formula; symmetry; case; method; remark; result
Sc2Rh5CuB2; #127; substitutional C impurity at the B site, 1 in 8; MS-B86bl; -; electronic DOS in a window of about ±0.4 eV centered on the Fermi energy 0.474 states/eV per atom
TiMo3Ga2C2(11-20) surface; #156; 6.1 Å film; hybrid DFT (HSE06); -; theoretical energy gap 0.00 eV
MgPd3Cu2; -; (10-10)-oriented film, about 7 Å thick ({211} on the underlying cubic axes), with Au for the outermost Cu; mBEEF; -; electronic DOS in a window of about ±0.2 eV centered on the Fermi energy 0.307 states/eV per atom
AuGaTe3(010) surface; #2; 19.2 Å film; DFT (PBEsol); doubtful: the gap is so narrow that the bands may be crossed or inverted; theoretical E_g^dir 0.098 eV